DFT results

- VZn₃Ga₃ [R-3m], neutral antisite Zn on the vanadium sublattice, 28-atom simulation cell: r²SCAN average outward displacement of the defect's nearest neighbors 0.007 Å, largest displacement of a host atom 0.050 Å
- 1T-platinum(IV) selenide [P-3m1], Cd atom occupying a Pt lattice site, 1 of 9 replaced: DFT-LDA electronic DOS in a window of about ±0.4 eV centered on the Fermi energy 0.281 states/eV per atom
- CuInSiTe₄ [I-4], S atom occupying a Te lattice site, 1 of 20 replaced: TM calculated largest spacing between adjacent energy levels near the Fermi level 1.201 eV, calculated energy separation between the highest filled and lowest empty states 1.201 eV
- MgZrAuAg [F-43m], neutral Ag-on-Mg antisite, 32-atom cell: OFR2 electronic DOS in a window of about ±0.4 eV centered on the Fermi energy 0.513 states/eV per atom